Simulation summary

Q: What does r2SCAN+rVV10 give for CsTl2AcCl6 in R3?
A: The Cs-site V_zz is 7.26 ×10²¹ V/m², the (V_xx − V_yy)/V_zz at the Cs site is 0.00, the magnitude of e²qQ/h at the Cs site is 0.602 MHz, the highest NQR transition frequency for Cs is 0.129 MHz, the Ac-site V_zz is 6.85 ×10²¹ V/m² and the (V_xx − V_yy)/V_zz at the Ac site is 0.00.

Task: estimate the DFT (r2SCAN) result for FeNiPd4 in C2/m.
Answer: incompressibility 179 GPa

Task: estimate the DFT (r2SCAN) result for Sc2Rh5GeSi2 in P4/mbm.
Answer: density of states at the Fermi energy 0.42 per eV per atom

Task: estimate the DFT (r2SCAN) result for La2CuAlS5 in Cmc21.
Answer: elastic stiffness C11 158 GPa, elastic stiffness C12 50.7 GPa, elastic stiffness C13 59.7 GPa, elastic stiffness C22 87.3 GPa, elastic stiffness C23 45.8 GPa and elastic stiffness C33 119 GPa